First-principles data

When TlTe (I4/mcm) (-2% (100) biaxial strain) is calculated with r²SCAN (remark: doubtful), the N(E) within ~0.4 eV of E_F is 0.194 states/eV per atom.
We ran PBE on MnFe₃Ni₁₂ (P4/mmm) and found that its N(E) within ~0.4 eV of E_F is 0.833 states/eV per atom, its spin polarization near E_F is -41.54 % and its largest single-site spin moment (m_max) is 3.253 Bohr magnetons.
We ran LDA on NbZrSi₂O₈ (I4̄m2) and found that its N(E) within ~0.4 eV of E_F is 0.248 states/eV per atom.
When ordered Si₀.₂₅Ge₁.₇₅Mo (Pm) (-0.5% (001) biaxial strain) is calculated with r²SCAN, the N(E) within ~0.4 eV of E_F is 0.119 states/eV per atom, the energy difference ΔE with respect to the unstrained lattice is 0.914 meV atom⁻¹ and the mean biaxial stress (tension positive) is -1.882 GPa.
We ran PBEsol on MgCuAl4O8 (F-43m) (remark: doubtful) and found that its N(E) within ~0.4 eV of E_F is 0.237 states/eV per atom and its spin polarization near E_F is -79.59 %.
When Sb₄NI (P3m1) is calculated with PBE, the N(E) within ~0.4 eV of E_F is 0.392 states/eV per atom.
We ran AM05 on HfZr₂N₃ (P6̄m2) (+0.5% (0001) biaxial strain) and found that its N(E) within ~0.4 eV of E_F is 0.242 states/eV per atom.
We ran PBE on Co₄NiSi₁₀ (C2/m) (under uniaxial strain of -3.6% in the [010] direction) and found that its N(E) within ~0.4 eV of E_F is 0.288 states/eV per atom, its energy difference ΔE with respect to the unstrained lattice is 9.594 meV atom⁻¹ and its uniaxial tensile stress (negative in compression) is -6.143 GPa.